First-principles data

Compound, Symmetry, Functional, Remark, Bulk over shear modulus, Longitudinal sound speed [km/s], Transverse sound speed [km/s], Mean sound speed [km/s], Debye temperature [K], Minimum lattice thermal conductivity [W/(m K)]
CaCo2F6, "P-31m, trigonal", r2SCAN+U, -, 2.69, 5.70, 2.84, 3.19, 403, 1.1
Y3CoGa3Si2, "P-62m, hexagonal", r²SCAN, "metallic, and in good metals electrons carry most of the heat", 1.32, 5.61, 3.44, 3.80, 426, 0.99
Ba2Sr3CaS6, "C2/m, monoclinic", r2SCAN+rVV10, -, 1.60, 5.03, 2.94, 3.26, 318, 0.65
Sc6Co2Pt, "Immm, orthorhombic", r²SCAN, "metallic, and in good metals electrons carry most of the heat", 2.58, 4.84, 2.45, 2.74, 307, 0.76
V12CrGa3, "Pmmm, orthorhombic", r²SCAN, "metallic, and in good metals electrons carry most of the heat", 2.17, 6.40, 3.42, 3.82, 479, 1.3
YBiSe3, R3m, r2SCAN+rVV10, -, 1.68, 3.15, 1.82, 2.02, 196, 0.40
Ba2MgAu4Ge3, P-4m2, r²SCAN, "metallic, and in good metals electrons carry most of the heat", 2.50, 3.33, 1.70, 1.91, 200, 0.46
La2CuSn6, "Amm2, orthorhombic", r²SCAN, "metallic, and in good metals electrons carry most of the heat", 1.52, 4.03, 2.39, 2.64, 262, 0.54
CaRhZnSi2, "I-4m2, tetragonal", r²SCAN, "metallic, and in good metals electrons carry most of the heat", 2.06, 5.91, 3.21, 3.58, 416, 1.0
MgSc2F8, C2/m, r²SCAN, -, 1.81, 6.58, 3.71, 4.13, 541, 1.5
Y2MnIr3, "R-3m, rhombohedral", r²SCAN, "metallic, and in good metals electrons carry most of the heat", 2.31, 4.61, 2.42, 2.70, 309, 0.77
Sr2Sc2Bi2As, "I4/mmm, tetragonal", r2SCAN+rVV10, "metallic, and in good metals electrons carry most of the heat", 1.71, 3.81, 2.18, 2.43, 230, 0.46
La2SiO4(CN2), "P-1, triclinic", r²SCAN, -, 2.27, 5.52, 2.91, 3.25, 401, 1.1
Ag7Sb, "Fm-3m, cubic", r²SCAN, "metallic, and in good metals electrons carry most of the heat", 3.96, 3.53, 1.53, 1.73, 196, 0.53
Ni5CuAl6, "Cmmm, orthorhombic", r²SCAN, "metallic, and in good metals electrons carry most of the heat", 2.06, 6.82, 3.70, 4.13, 538, 1.5
LaGa2Al, Amm2, r²SCAN, "metallic, and in good metals electrons carry most of the heat", 1.53, 4.69, 2.77, 3.07, 327, 0.73
Rh6In3Sn2B2, "P-62m, hexagonal", r²SCAN, "metallic, and in good metals electrons carry most of the heat", 2.22, 5.15, 2.73, 3.05, 360, 0.93
La2Ag2Al, "C2/m, monoclinic", r²SCAN, "metallic, and in good metals electrons carry most of the heat", 4.15, 3.29, 1.40, 1.59, 159, 0.38
sodium thioarsenite, "P213, cubic", r²SCAN, -, 1.80, 4.14, 2.34, 2.60, 276, 0.62
HgBiAs, Cmcm, r2SCAN+rVV10, "metallic, and in good metals electrons carry most of the heat", 2.87, 2.48, 1.21, 1.36, 136, 0.31
Zn2Mo3O8, "P63mc, hexagonal", r2SCAN+U, -, 2.54, 6.77, 3.44, 3.86, 516, 1.5
SrCu9Sn4, I4/mcm, r²SCAN, "metallic, and in good metals electrons carry most of the heat", 1.91, 4.62, 2.57, 2.86, 335, 0.84
SrCu2O4, I41/a, r²SCAN, -, 2.59, 5.81, 2.93, 3.29, 428, 1.2
Hf2Zr6Pd3Ag, "P4/mmm, tetragonal", r²SCAN, "metallic, and in good metals electrons carry most of the heat", 2.51, 4.60, 2.34, 2.63, 287, 0.70